HSE06 hybrid DFT predicts that Te_O in m-HfO2 (4-fold Hf-coordinated O site, mean distance 2.20 Å, total magnetic moment 1 μB for q = +5 and 0 μB for q = +4, metastable configuration for q = +4) (remark: it has rearranged away from the named sites; one charge is never the lowest (negative U); an unsure charge correction; such energies were too low in their lab check) has an Eem for electron capture at q = +5 (vertical, if radiative) of 3.63 eV and a vertical photoionization energy for electron emission from charge state +4 of 5.45 eV.